Computed values

- ZrCu4Ag in F-43m, (100) surface, ending in half a plane of Ag over 2 Cu: r2SCAN meta-GGA tensile surface stress averaged over directions 1.7 N/m
- CaB4S7 in Pmn21, substitutional Si impurity at the B site, site 4b at 0.12 0.67 0.37: HSE06 hybrid DFT transition level above valence band (+1/-1) 2.68 eV, transition level below conduction band (+1/-1) 1.10 eV
- Co2Fe0.25Ta0.75Ga in Fm-3m, disordered solid solution: r2SCAN meta-GGA mean sizes of spin moments in atomic spheres (Co) 1.16 μB, mean sizes of spin moments in atomic spheres (Ta) 0.11 μB, mean sizes of spin moments in atomic spheres (Fe) 3.09 μB
- calcium vanadium oxide CaVO3 in P-1, (010) slab, top layer O, then Ca: r²SCAN+U outer atoms move out from slab middle (O) 0.02 Å